- RuO2 (P42/mnm): PBEsol+DMFT largest paramagnetic-state d-shell local moment at long times 0.666 μ_B, highest instantaneous on-site magnetic moment of the d electrons 1.667 μ_B
- V5Si (100) surface (Cmmm, orthorhombic), 4.1 Å thick layer: MVS calculated bandgap energy 0.00 eV
- HgCa2I4 (R-3m, rhombohedral), free-standing 2D crystal, 1L: HSE06 valence band maximum below the vacuum level 6.42 eV
- AlNiHf4 (101) surface (P4/mcc, tetragonal), 4.1 Å thick layer: PBEsol E_surf 1.99 J m⁻²